P6/mmm YSi2(11-20) on Pnma GeSe(100); r2SCAN+rVV10; shortest distance across 2.74 Å; interface dipole -0.37 eV
P63/mmc Ti3AlC2(0001) on P6322 BaAl2O4(0001); r2SCAN+rVV10 with HSE06 band edges (remark: this method failed a lab check: a barrier's change between two metals on one substrate); electron barrier 0.82 eV; hole barrier 4.81 eV
ZnSnSb2(110) [I-42d]/BaSb2O6(10-11) [P-31m]; r2SCAN+rVV10 with HSE06 band edges; valence offset (film less substrate) 3.23 eV; conduction offset (film less substrate) -1.28 eV
TiIr deposited on AlGaN2(000-1); r2SCAN with HSE06 band edges (remark: this method failed its lab check); electron barrier 1.68 eV; hole barrier 2.50 eV